Computed values

crystal  symmetry  case  theory  remark  result  experimental value
La4SnSbTe2  P2/m  -  MACE-MPA-0 (machine-learned potential)  -  GH 25.35 GPa; modulus of elasticity (Hill average) 64.53 GPa; Hill-averaged Poisson ratio 0.273; longitudinal wave velocity of the polycrystalline aggregate 3.614 km/s; aggregate shear-wave velocity VS 2.020 km/s; Debye temperature from elastic constants 204.4 K  -
Mg2ZrPbO6  R3  -  GGA-PBEsol  -  GH 74.15 GPa; modulus of elasticity (Hill average) 189.7 GPa; elastic constant C11 261.0 GPa; elastic constant C12 114.3 GPa; elastic constant C13 85.39 GPa  -
Ni10CuPd  P-6m2  -  MACE-MPA-0 (machine-learned potential)  -  GH 76.12 GPa; modulus of elasticity (Hill average) 201.2 GPa; elastic constant C11 308.7 GPa; elastic constant C12 158.1 GPa; elastic constant C13 107.2 GPa; elastic constant C33 329.2 GPa  -
La4N2O3  C2/m  -  SevenNet-l3i5 (machine-learned potential)  -  GH 27.57 GPa; modulus of elasticity (Hill average) 74.54 GPa; Hill-averaged Poisson ratio 0.352; longitudinal wave velocity of the polycrystalline aggregate 4.459 km/s; aggregate shear-wave velocity VS 2.132 km/s; Debye temperature from elastic constants 266.5 K  -
In2Ga5P6Sb  R3m  -  PET-OMat-S (machine-learned potential)  -  GH 30.54 GPa; modulus of elasticity (Hill average) 78.86 GPa; elastic constant C11 113.2 GPa; elastic constant C12 37.83 GPa; elastic constant C13 34.33 GPa; elastic constant C33 127.5 GPa  -
Ti2Pd5Cu  I4/mmm  -  MACE-MPA-0 (machine-learned potential)  -  GH 81.22 GPa; modulus of elasticity (Hill average) 211.5 GPa; elastic constant C11 314.9 GPa; elastic constant C12 94.30 GPa; elastic constant C13 132.6 GPa; elastic constant C33 257.2 GPa  -
ordered RbK0.5Na0.5CuSb  Pm  -  PET-OMat-S (machine-learned potential)  -  GH 4.83 GPa; modulus of elasticity (Hill average) 12.96 GPa; Hill-averaged Poisson ratio 0.343; longitudinal wave velocity of the polycrystalline aggregate 2.321 km/s; aggregate shear-wave velocity VS 1.135 km/s; Debye temperature from elastic constants 117.8 K  -
ordered Sc0.5In0.5BN2  P4/mmm  -  PET-MAD-S 1.6 (machine-learned potential)  -  GH 125.1 GPa; modulus of elasticity (Hill average) 312.5 GPa; elastic constant C11 334.6 GPa; elastic constant C12 138.2 GPa; elastic constant C13 143.3 GPa; elastic constant C33 345.5 GPa  -
LiCa2AgP2  P-6m2  -  AM05  -  GH 41.13 GPa; modulus of elasticity (Hill average) 100.7 GPa; elastic constant C11 142.8 GPa; elastic constant C12 50.53 GPa; elastic constant C13 28.74 GPa  -
BaYMn4P4  P4/mmm  pressure: 3 GPa  MACE-MPA-0 (machine-learned potential)  -  GH 56.89 GPa; modulus of elasticity (Hill average) 145.8 GPa; elastic constant C11 194.1 GPa; elastic constant C12 84.31 GPa; elastic constant C13 84.46 GPa; elastic constant C33 127.2 GPa  -
cubic CsPbBr3  Pm-3m  -  GGA-PBEsol  -  GH 8.71 GPa; modulus of elasticity (Hill average) 23.00 GPa; relative total energy (Pnma phase taken as zero) 21.06 meV atom⁻¹; Hill-averaged Poisson ratio 0.321; longitudinal wave velocity of the polycrystalline aggregate 2.631 km/s  CsPbBr3 (Pnma): Young's modulus 15.8 GPa
MnPd5Co6  Cmmm  -  PET-OMat-S (machine-learned potential)  -  GH 69.17 GPa; modulus of elasticity (Hill average) 171.7 GPa; Hill-averaged Poisson ratio 0.241; longitudinal wave velocity of the polycrystalline aggregate 4.514 km/s; aggregate shear-wave velocity VS 2.637 km/s; Debye temperature from elastic constants 369.5 K  -
CoPd7  Fm-3m  -  EAM (force field)  -  GH 57.02 GPa; modulus of elasticity (Hill average) 156.3 GPa; elastic constant C11 245.9 GPa; elastic constant C12 179.8 GPa; elastic constant C44 82.13 GPa; Hill-averaged Poisson ratio 0.371  -
ZrMnRhGe  F-43m  on the lattice of TiMnRhGe  PET-OMat-S+D3(BJ) (machine-learned potential)  -  GH 128.9 GPa; modulus of elasticity (Hill average) 342.4 GPa; elastic constant C11 518.5 GPa; elastic constant C12 240.4 GPa; elastic constant C44 122.5 GPa; Hill-averaged Poisson ratio 0.329  -
TiWO5  C2/c  -  SevenNet-0 (machine-learned potential)  -  GH 28.78 GPa; modulus of elasticity (Hill average) 72.70 GPa; Hill-averaged Poisson ratio 0.263; longitudinal wave velocity of the polycrystalline aggregate 4.301 km/s; aggregate shear-wave velocity VS 2.439 km/s; Debye temperature from elastic constants 325.4 K  -
Sr3CaO4  Pm-3m  -  rigid-ion Morse (force field)  -  GH 45.56 GPa; modulus of elasticity (Hill average) 115.5 GPa; elastic constant C11 186.3 GPa; elastic constant C12 31.48 GPa; elastic constant C44 31.47 GPa; Hill-averaged Poisson ratio 0.268  -
B2Al3P5  R3m  -  PET-OMat-S (machine-learned potential)  -  GH 59.53 GPa; modulus of elasticity (Hill average) 148.9 GPa; elastic constant C11 170.6 GPa; elastic constant C12 49.56 GPa; elastic constant C13 56.70 GPa; elastic constant C33 243.7 GPa  -
zinc-blende BeSe  F-43m  -  GGA-PBEsol  -  GH 53.67 GPa; modulus of elasticity (Hill average) 131.4 GPa; elastic constant C11 130.9 GPa; elastic constant C12 53.78 GPa; elastic constant C44 66.97 GPa  -
BaMnWO6  P312  -  r²SCAN  -  GH 42.80 GPa; modulus of elasticity (Hill average) 112.8 GPa; elastic constant C11 216.5 GPa; elastic constant C12 100.9 GPa; elastic constant C13 60.30 GPa; elastic constant C33 118.1 GPa  -
La2NiP  Pnma  -  SevenNet-0 (machine-learned potential)  -  GH 15.95 GPa; modulus of elasticity (Hill average) 43.72 GPa; Hill-averaged Poisson ratio 0.370; longitudinal wave velocity of the polycrystalline aggregate 3.484 km/s; aggregate shear-wave velocity VS 1.581 km/s; Debye temperature from elastic constants 184.2 K  -
Mg2Gd3Cd  Cmmm  -  PET-OMat-S (machine-learned potential)  -  GH 20.63 GPa; modulus of elasticity (Hill average) 52.80 GPa; Hill-averaged Poisson ratio 0.280; longitudinal wave velocity of the polycrystalline aggregate 3.270 km/s; aggregate shear-wave velocity VS 1.808 km/s; Debye temperature from elastic constants 198.1 K  -
V2Mn3CoSi2  R3m  -  MACE-MPA-0 (machine-learned potential)  -  GH 111.1 GPa; modulus of elasticity (Hill average) 289.4 GPa; elastic constant C11 401.4 GPa; elastic constant C12 173.4 GPa; elastic constant C13 159.4 GPa; elastic constant C33 404.8 GPa  -
MnH2  Pbcn  on the lattice of MgH2  PET-OMat-S (machine-learned potential)  -  GH 13.66 GPa; modulus of elasticity (Hill average) 13.77 GPa; Hill-averaged Poisson ratio -0.496; longitudinal wave velocity of the polycrystalline aggregate 2.555 km/s; aggregate shear-wave velocity VS 2.085 km/s; Debye temperature from elastic constants 304.1 K  -
ordered VZr0.5Ti0.5Si2  Pm  -  PET-OMAD-S (machine-learned potential)  -  GH 98.12 GPa; modulus of elasticity (Hill average) 243.5 GPa; Hill-averaged Poisson ratio 0.241; longitudinal wave velocity of the polycrystalline aggregate 7.511 km/s; aggregate shear-wave velocity VS 4.389 km/s; Debye temperature from elastic constants 595.7 K  -
ZrAg3  Pm-3m  -  PET-OMat-S (machine-learned potential)  -  GH 14.61 GPa; modulus of elasticity (Hill average) 41.61 GPa; elastic constant C11 100.8 GPa; elastic constant C12 86.39 GPa; elastic constant C44 23.41 GPa; Hill-averaged Poisson ratio 0.424  -
InGaS2  P3m1  on the lattice of InGaSe2  MACE-MPA-0+D3(BJ) (machine-learned potential)  -  GH 10.06 GPa; modulus of elasticity (Hill average) 24.40 GPa; elastic constant C11 63.92 GPa; elastic constant C12 16.65 GPa; elastic constant C13 -2.67 GPa; elastic constant C33 15.21 GPa  -
Ru2Ge  P-62m  -  MACE-MPA-0 (machine-learned potential)  -  GH 69.87 GPa; modulus of elasticity (Hill average) 190.1 GPa; elastic constant C11 287.9 GPa; elastic constant C12 192.4 GPa; elastic constant C13 190.8 GPa; elastic constant C33 320.7 GPa  -
MoCo2Al3  P4/mmm  -  SevenNet-0 (machine-learned potential)  doubtful: it relaxed to a cell whose proportions differ from the given one's by over 8%  GH 53.14 GPa; modulus of elasticity (Hill average) 146.1 GPa; elastic constant C11 227.7 GPa; elastic constant C12 177.3 GPa; elastic constant C13 173.6 GPa; elastic constant C33 243.4 GPa  -
Lu2SSe2  C2/m  C2/m order  SevenNet-l3i5 (machine-learned potential)  -  GH 26.74 GPa; modulus of elasticity (Hill average) 67.65 GPa; ω_max(Γ) of the simulation cell 301.3 1/cm; energy relative to the Immm ordering -16.92 meV atom⁻¹; Hill-averaged Poisson ratio 0.265; longitudinal wave velocity of the polycrystalline aggregate 3.537 km/s  -
Ba4ZnAg2Al  C2  -  MACE-MPA-0 (machine-learned potential)  -  GH 8.61 GPa; modulus of elasticity (Hill average) 22.41 GPa; ω_max(Γ) of the simulation cell 205.2 1/cm; configurational energy relative to the ordered Pmm2 structure containing 50% unlike pairs -3.597 meV atom⁻¹; Hill-averaged Poisson ratio 0.302; longitudinal wave velocity of the polycrystalline aggregate 2.505 km/s  -
PbTe  P63/mmc  started as NiAs type  GGA-PBEsol  -  GH 20.30 GPa; modulus of elasticity (Hill average) 52.55 GPa; elastic constant C11 54.43 GPa; elastic constant C12 30.16 GPa; elastic constant C13 36.62 GPa; elastic constant C33 75.82 GPa  PbTe (Fm-3m): shear modulus 21.1 GPa (300 K, ultrasonic pulse-echo), Young's modulus 58 GPa
NiV2Si2  P4/mbm  -  SevenNet-0 (machine-learned potential)  -  GH 71.16 GPa; modulus of elasticity (Hill average) 191.7 GPa; elastic constant C11 314.2 GPa; elastic constant C12 177.5 GPa; elastic constant C13 177.7 GPa; elastic constant C33 223.4 GPa  -